Calculations on an O atom (bonded to 1 In and 2 Ga; 3.44 Å from the defect) at an O vacancy holding one H (charge +1; as H on metal; the missing O was bonded to 1 Ga and 2 Zn; nearest metals Ga at 1.7 Å, Zn at 2.0 Å, Ga at 3.0 Å, Zn at 3.1 Å and Ga at 3.7 Å) in a-InGaZnO4 (low density, 5.53 g/cc) with DFT (r2SCAN) (remark: not checked against measurements; a learned potential made the glass; without the cell's charged background, about 0.2 eV higher per unit of positive charge; with the core hole its sign may differ) yield an initial-state O 1s binding-energy shift (relative to its element's mean in the defect-free film) of 0.24 eV and an initial-state O 1s binding-energy shift (relative to the same atom without the defect) of -0.06 eV.